* gaseous Hf(O)H, name: hydridooxohafnium: r2SCAN-D4//ωB97X-D3(BJ) (remark: not checked against measurements) vertical ionization energy 7.61 eV, adiabatic ionization energy (the cation is rearranged) 7.41 eV, vertical electron affinity 1.21 eV, adiabatic electron affinity 1.23 eV, anion vertical detachment energy 1.30 eV
* gaseous Si(NMe2)3, name: tris(dimethylamido)silicon: B2GP-PLYP-D3(BJ)//ωB97X-D3(BJ) (remark: not checked against measurements) vertical ionization energy 6.00 eV, adiabatic ionization energy 4.80 eV, vertical electron affinity -0.02 eV, adiabatic electron affinity 0.93 eV, anion vertical detachment energy 1.71 eV
* gaseous AuMe(PH3), name: methyl(phosphine)gold: r2SCAN-D4//ωB97X-D3(BJ) (remark: not checked against measurements) vertical ionization energy 8.70 eV, adiabatic ionization energy 8.36 eV
* gaseous SiMe2(OSiMe3)2, name: octamethyltrisiloxane: PBE0-D3(BJ)//ωB97X-D3(BJ) vertical ionization energy 9.17 eV, adiabatic ionization energy 8.75 eV
* gaseous TeCl(NEtMe), name: chloro(ethylmethylamido)tellurium: B2GP-PLYP-D3(BJ)//ωB97X-D3(BJ) (remark: not checked against measurements) vertical ionization energy 8.15 eV, vertical electron affinity 0.15 eV, adiabatic electron affinity 1.50 eV, anion vertical detachment energy 2.85 eV
* gaseous HfCpH3, name: (cyclopentadienyl)trihydridohafnium: r2SCAN-D4//ωB97X-D3(BJ) (remark: not checked against measurements) vertical ionization energy 9.31 eV, adiabatic ionization energy (the cation is rearranged) 7.83 eV, vertical electron affinity 0.25 eV, adiabatic electron affinity 0.46 eV, anion vertical detachment energy 0.68 eV
* gaseous MoH2Cl3, name: trichlorodihydridomolybdenum: B2GP-PLYP-D3(BJ)//ωB97X-D3(BJ) (remark: not checked against measurements) vertical ionization energy 8.81 eV, adiabatic ionization energy (the cation is rearranged) 8.35 eV, vertical electron affinity 1.85 eV, adiabatic electron affinity 2.54 eV, anion vertical detachment energy 3.22 eV
* gaseous Si(NH2)(NMe2)3, name: aminotris(dimethylamino)silane: B2GP-PLYP-D3(BJ)//ωB97X-D3(BJ) (remark: not checked against measurements) vertical ionization energy 7.93 eV, adiabatic ionization energy 7.08 eV